Computed values

RuAl(110) (clean surface), Ru atom (bonded to 6 C, and to Al of the surface) of intact adsorbed (benzene)(1,3-cyclohexadiene)ruthenium, θ = 1.00 nm⁻² by r2SCAN ΔSCF on r2SCAN+rVV10 geometries (remark: not checked against measurements; partly dissociated, with a bond stretched by over 18%; at best metastable, as a reacted form is lower; less sure for a transition metal in a compound) => core-level Ru 3d5/2 binding-energy shift (relative to Ru bonded to 10 C in gaseous Ru(C6H6)(chd), after adding the adsorbate-free surface's work function) -0.50 eV, initial-state part of the Ru 3d5/2 shift (relative to Ru bonded to 10 C in gaseous Ru(C6H6)(chd), after adding the adsorbate-free surface's work function) 1.97 eV, final-state (screening) part of the Ru 3d5/2 shift (relative to Ru bonded to 10 C in gaseous Ru(C6H6)(chd), after adding the adsorbate-free surface's work function) -2.47 eV